Computed values

formula & space group & method & volume [Å³ per atom] \\
\hline
CuAgAsP3 & P21/c & r2SCAN+rVV10 & 18.1 \\
rhombohedral NiPt$_{3}$Ge$_{4}$Te$_{4}$ & R3 & r2SCAN+rVV10 & 20.0 \\